DFT results

Q: What does rVV10 give for Sn2HfSiO6 in R3 (-1% biaxial strain in the (0001) plane)?
A: The volume is 16 Å³ per atom.

Q: What does HSE06 give for TaWSiC3 in P3m1?
A: The volume is 12 Å³ per atom.